Formula	Symmetry	Case	Functional	Remark	Result
natisite-type Na₂TiGeO₅	-	neutral H interstitial (Hᵢ), 36-atom host supercell, chemical potentials taken from the elemental phases	PET-OMat-S (machine-learned potential)	-	defect formation energy 0.72 eV
Ti5O	C2/c	neutral O interstitial, 36-atom cell	r2SCAN+D3(BJ)-ATM	-	density of states within about 0.4 eV of the Fermi energy 0.725 states/eV per atom
GaAlPAs	P3m1, No. 156	(112̄0) slab, thickness t = 3.9 Å	PBEsol+D3	doubtful: it includes the strain energy of another functional's geometry	γ_surf 0.81 J/m²
Pt₃In₂ intermetallic	P6₃/mmc, No. 194	substitutional Si on the In site (Si_In) (site 3 of 3), on 1 of 16 sublattice sites	vdW-DF3-opt2	doubtful: it includes the strain energy of another functional's geometry	substitution energy 0.00 eV
magnesium mercury sulfide MgHgS₂	Cm, No. 8	-	PBEsol	-	direction-averaged hole mass m_h (harmonic mean) 0.388 m0; polycrystalline shear modulus in the Voigt-Reuss-Hill approximation 16.71 GPa; polycrystalline Young's modulus (Hill) 45.74 GPa; Poisson's ratio (Voigt–Reuss–Hill average) 0.369; v_L (polycrystal) 3.996 km s⁻¹
Ti₄MoWSe₂Te₁₀	Cm, No. 8	-	r2SCAN+rVV10	-	mass density 6.739 g/cm^3; average nearest-neighbor distance ⟨d_NN⟩ 2.652 Å; a-axis length 13.88 Å; unit-cell edge length b 10.91 Å; c lattice constant 6.287 Å; β angle of the conventional unit cell 99.46 deg
cubic CaSiO3 perovskite	Pm-3m	Fe substituting for Ca, 1 in 8	DD-r2SCANH	-	net spin magnetisation per cell 4 Bohr magnetons; maximum local spin moment 3.767 Bohr magnetons
Ga2SbBi	P-4m2	P substituting for Bi, 1 in 8	mBEEF	doubtful: it includes the strain energy of another functional's geometry	substitution energy -0.48 eV